DFT results

reaction Ru(C6H6)(chd)* + O* → Ru(cyclo[CCHCHCHCHCH])(chd)* + OH* on Ru(10-15), chd: 1,3-cyclohexadiene / rev-vdW-DF2 (remark: this method missed its lab check) / E_act vs. separately adsorbed reactants: 1.24 eV
the reaction MoOF4* + H* → MoOF3* + HF* on Mo(110) / r²SCAN+rVV10//rev-vdW-DF2 (remark: the same calculation in rev-vdW-DF2 missed its lab check; the saddle is only one stage's, and another may be higher; DFT didn't follow the whole path) / E_act vs. separately adsorbed reactants: 1.57 eV
reaction Ir(MeCp)* + O* → Ir(cyclo[C(CH2)CHCHCHCH])* + OH* on Ir(211) / optB88-vdW//rev-vdW-DF2 (remark: the same calculation in rev-vdW-DF2 missed its lab check) / E_act vs. separately adsorbed reactants: 1.16 eV
reaction CH2C* + O* → CHC* + OH* on the Rh(111) surface / RPBE//rev-vdW-DF2 / E_act vs. separately adsorbed reactants: 1.59 eV